{"formula": "WTa2S5Te", "sg": "Cm", "xc": "rVV10", "volume [Å³/atom]": 21}
{"formula": "Li3Y2ScS3Te3", "sg": "P31m, no. 157", "xc": "MS2", "volume [Å³/atom]": 26}
{"formula": "Hf3ZrS8", "sg": "P-3m1, no. 164", "xc": "BEEF-vdW", "volume [Å³/atom]": 24}
{"formula": "SrN2", "sg": "I4/mmm, no. 139", "xc": "r²SCAN+rVV10", "volume [Å³/atom]": 15}
{"formula": "TaMoGa", "sg": "I4mm", "xc": "PET-OMat-S (machine-learned potential)", "volume [Å³/atom]": 16}
{"formula": "YOs", "sg": "P6_3/mmc, no. 194", "xc": "DFT-PBEsol", "volume [Å³/atom]": 23}
{"formula": "Ti2S3Se", "sg": "C2/m, no. 12", "xc": "r²SCAN+D3(BJ)", "volume [Å³/atom]": 20}
{"formula": "CaMgAgY", "sg": "F-43m, no. 216", "xc": "rMS-RPBEl", "volume [Å³/atom]": 27}